Computed values

Formula, Case, Theory, Remark, Result
oxygen vacancy (V_O) close to the interface between amorphous HfO₂ and amorphous SiO₂, "1.2 Å into the amorphous HfO2 from interface 1, total charge +1, reaction: H in the O vacancy → the vacancy + H on a nearby anion", HISS + transition-state theory with a kT/h prefactor, one path at one site in one model; not checked against measurements, "decadic logarithm of the forward rate constant in 1/s, corrected for zero-point energy, at 125 °C -27.8; decadic logarithm of the forward rate constant in 1/s, corrected for zero-point energy, at 400 °C -10.9"
the reaction CH3Br* → CH3* + Br* on Mo(321), -, RPBE//rev-vdW-DF2, -, activation energy from the adsorbed reactant 0.22 eV; transition-state energy relative to the gas-phase reactant -0.19 eV
Ta(NtBu)(NMe2)3 adsorbed on bare Cu(111), "coverage 0.67 per nm², intact", r2SCAN+rVV10, -, "E_def,surf 0.27 eV; E(adsorbate in adsorbed geometry) − E(relaxed free adsorbate) 2.30 eV; E_int between the deformed adsorbate and surface -4.56 eV; dispersion component of the adsorption energy from the nonlocal correlation functional -1.26 eV"
"H-covered GaN(0001), strained by +3.0% in its plane", "reaction H* + H* → H2(g) (recombinative desorption) at two neighbouring top atoms (Ga-H and Ga-H), H on three top atoms in four, 1.11 nm² cell", rev-vdW-DF2//r2SCAN+rVV10, not checked against measurements, "overall reaction energy, products separated 2.12 eV; ΔE_rxn (adsorbed products, before desorption) 2.00 eV; desorption energy of the gaseous product 0.13 eV"
gas-phase reaction GaH2(OtBu) → GaH + tBuOH, -, CCSD(T)//PBE0-D3(BJ), not checked against measurements, one-step enthalpic barrier at 298 K 229.0 kJ mol⁻¹
Cl on Se's site beside Cl on Se's site in the same plane in free-standing monolayer 2H-WSe2, -, rev-vdW-DF2, -, preferred charge state when the Fermi level lies at the middle of the band gap 0.00 e
a-InGaZnO (In:Ga:Zn = 3:1:2), "In atom (bonded to 5 O; 3.96 Å from the defect) at an O vacancy (charge +2; the missing O was bonded to 1 In, 1 Ga and 2 Zn; nearest metals Zn at 2.0 Å, Zn at 2.3 Å, In at 2.6 Å, Ga at 2.6 Å and In at 3.3 Å)", HSE06 on r2SCAN geometries, "such values missed their lab check, which had only other elements; a learned potential made the glass", C_Q (e²qQ/h) of ¹¹⁵In -160 MHz
one Ga atom on free-standing pristine monolayer 1T-TiS2, -, rev-vdW-DF2 on r2SCAN+rVV10 geometries, not checked against measurements, out-of-plane migration barrier through the layer from the landing site 3.25 eV